DFT results

Within DFT (LDA), a rutile TiO2 supercell (8 formula units) containing 1 oxygen vacancy and 2 Y substituting for Ti (lowest-energy config. found, fully strained (101) epi film on RuO2, SG P1, ideal rutile a, b, c axes) (remark: not checked against measurements; the rutile cell is partly reconstructed; undoped rutile TiO2 comes out much too soft; includes local shifts around the defects) is found to have an average polar displacement of Ti along a of 0.075 angstrom, a mean Ti polar displacement along the b axis of 0.132 angstrom and an average polar shift of Ti in the c direction of 0.034 angstrom.